First-principles data

| Formula | Symmetry | Case | Method | Phonon frequency below which 50% of the heat is carried [1/cm] | Phonon frequency below which 90% of the heat is carried [1/cm] |
|---|---|---|---|---|---|
| BaY2O4 | Cmcm | at 300 K | r²SCAN | 66 | 175 |
| H2KO6P2V | #36 | at 300 K | r²SCAN+U | 79 | 224 |
| CaAl4O7 | C2/c | at 600 K | r²SCAN | 87 | 352 |
| zirconium germanide (Zr5Ge4) | #92 | at 600 K | r²SCAN | 59 | 152 |
| potassium beryllium oxide (K2BeO2) | #14 | at 300 K | r²SCAN | 50 | 184 |
| CdIn4P4S | #160 | at 300 K | r²SCAN+rVV10 | 48 | 90 |
| BCa2HN2 | #62 | at 300 K | r²SCAN | 79 | 202 |
| GeP2 (germanium diphosphide) | #55 | at 600 K | r²SCAN+rVV10 | 81 | 168 |
| ScOI (scandium oxyiodide) | #12 | at 300 K | r²SCAN+rVV10 | 61 | 432 |
| sperrylite (platinum diarsenide) | - | at 600 K | r²SCAN | 65 | 126 |
| CaN4P2 | #9 | at 600 K | r²SCAN | 100 | 619 |
| 3R-molybdenum disulfide | - | at 300 K | r²SCAN+rVV10 | 107 | 167 |